Computed values

## Li6CoO4 (space group P42/nmc)
TASK results
highest spin magnetic moment among all atomic sites: 2.605 μ_B

## Ir2PdSi2 (space group P4/mbm)
HSEsol+SOC results
electronic DOS in a window of about ±0.2 eV centered on the Fermi energy: 0.262 states/eV per atom

## AgHgSI (space group P2_12_12_1, No. 19)
HSE06 results
calculated E_g (direct): 2.554 eV

## Pb4Cd2Se5Te (space group P-3m1), (10-10) surface, 7.4 Å film
HSE06 results
calculated band gap: 1.33 eV